Crystal, Space group, Case, Functional, Remark, Result
Sn substituting for Hf in free-standing monolayer 1T-HfS₂, -, -, rev-vdW-DF2, "a lower bound, as the guest's own compounds aren't counted; not checked against measurements", "neutral defect formation energy under Hf-rich conditions, with μ_Sn referenced to α-Sn 4.12 eV; neutral defect formation energy under S-rich conditions, with μ_Sn referenced to α-Sn -0.59 eV"
aqueous cleavage of the In-O bond of In(OH)2(H2O)-OSi(OH)3 (a cluster model of a silicate of In) by acid hydrolysis with H3O⁺, -, "hydrolysis reaction, 3 additional explicit waters, etchant concentration 1 mol/L", PBE0-D3(BJ)/SMD//B3LYP-D4, "this method missed its lab check; the change with temperature is unreliable; the metal has fewer neighbors than in many solids, so may react far more easily than its film; the metal may hold too few waters; ωB97M-V's barriers on metals are below measured ones; forms with a further bridge, which can be much lower, were left out", log10(k_Eyring/s⁻¹) per bond at 80 °C with 1 mol/L etchant 7.3; log10(k_Eyring/s⁻¹) per bond at 160 °C with 1 mol/L etchant 8.2
CoSi2, Fm-3m, -, RPBE on rescaled r2SCAN geometries, -, bulk density of states at the Fermi energy 0.354 states/(eV atom)
gallium nitride (GaN), -, "Ge–vacancy defect pair (GeGa–VGa), ground-state configuration in each charge state", DFT-HSE06, not checked against measurements, "minimum principal component of the elastic dipole tensor for q = 0 (positive = expansive) 0.0 eV; P2 (q = 0), elastic dipole tensor eigenvalue with P1 ≤ P2 ≤ P3 (positive for expansion) 1.3 eV; largest principal value of the elastic dipole tensor in charge state 0 (positive for lattice expansion) 4.6 eV"
clean Si₀.₂₅Ge₀.₇₅(001)-(2×1) strained to Si (−3.0%), -, "reaction SiH3CH3(g) → SiH2CH3* + H* (dissociative adsorption) at the two atoms of one dimer (bare Si and bare Si), lateral cell area of 2.36 nm²", transition-state theory on r2SCAN+rVV10, this method missed its lab check on barriers; one random arrangement of the alloy, "log10(rate/s⁻¹) per free site from the gas at 1 Torr, 300 °C 3.1; log10(rate/s⁻¹) per free site from the gas at 1 Torr, 400 °C 2.9; log10(rate/s⁻¹) per free site from the gas at 1 Torr, 500 °C 2.8; log10[k(300 °C)/s⁻¹], starting from the adsorbed state 9.6; log10[k(400 °C)/s⁻¹], starting from the adsorbed state 9.9; log10[k(500 °C)/s⁻¹], starting from the adsorbed state 10.2"
"AlMe3 adsorbed on GaAs(100)-(2×2), ending in As-S pairs", -, "undissociated, 0.78 molecules/nm²", rev-vdW-DF2//r2SCAN+rVV10, "not checked against measurements; at best metastable, as a reacted form is lower in r2SCAN+rVV10", adsorption energy with respect to half a free trimethylaluminum dimer -0.44 eV
the gas-phase reaction AlCl2(NEt2) → AlCl2(NHEt) + C2H4, -, -, ωB97M-V//PBE0-D3(BJ), not checked against measurements, ΔH(298 K) of reaction 72.0 kJ mol⁻¹; ΔG_rxn at 298 K and 1 bar 21 kJ mol⁻¹; ΔG_rxn at 500 K and 1 bar -16 kJ mol⁻¹; ΔG_rxn at 700 K and 1 bar -51 kJ mol⁻¹
gas-phase reaction SOCl2 → SOCl + Cl, -, -, a collision-limit estimate on ωB97M-V//PBE0-D3(BJ), not checked against measurements, log10 of the upper limit to the high-pressure-limit rate constant (s⁻¹) at 200 °C -6.6; log10 of the upper limit to the high-pressure-limit rate constant (s⁻¹) at 300 °C -2.5; log10 of the upper limit to the high-pressure-limit rate constant (s⁻¹) at 400 °C 0.4
Au₂Bi, "Fd3̄m, No. 227", after r2SCAN structural relaxation, DFT-HSE06, -, average Fermi velocity 10.1 ×10⁵ m/s
isolated neutral S–Re atom pair, -, "lowest-energy electronic solution found, vs. two non-interacting atoms", scalar-relativistic Hartree-Fock, "not checked against measurements; lacks spin-orbit coupling, which matters here", pair interaction energy at an interatomic distance of 1 Å 131.4 eV; pair interaction energy at an interatomic distance of 1.1 Å 84.42 eV; pair interaction energy at an interatomic distance of 1.2 Å 54.77 eV; pair interaction energy at an interatomic distance of 1.3 Å 34.72 eV; pair interaction energy at an interatomic distance of 1.4 Å 21.81 eV; pair interaction energy at an interatomic distance of 1.5 Å 13.31 eV
amorphous Ta2O5 with 4.7 OH per nm², -, "H2 adsorbed on a full inhibitor layer of (dimethylamino)trimethylsilane (bound by SiMe3(NMe2) + H* → SiC3H9* + C2H7N; 3.9 per nm²), 1.27 nm² cell", r2SCAN+rVV10, one patch of a glass that a learned potential made; the slab has a lower form, "adsorption-induced dipole moment per cell, positive if its positive end points away from the surface 0.01 e Å; ΔZPE for adsorption 0.04 eV; entropy change upon adsorption within the harmonic approximation, T = 250 °C, p = 1 bar -61 J/(mol K)"
OH-terminated amorphous Al₂O₃ (7.2 OH nm⁻²), -, "reaction [C2H3O2]* + Ru(tmm)(CO)3 → [C2H3O2]Ru(tmm)(CO)2* + CO (Ru(tmm)(CO)3 = tricarbonyl(trimethylenemethane)ruthenium) at a full inhibitor layer of acetic acid (bound by AcOH + OH* → C2H3O2* + H2O; 5.4 per nm²), slab cell with a surface area of 1.11 nm²", r2SCAN+rVV10, not checked against measurements; one patch of a glass that a learned potential made; the reference layer relaxed to a lower form; the slab has a lower form, reaction energy from the separated reactants to the adsorbed products 0.64 eV; reaction energy from the separated reactants to the separated products 0.79 eV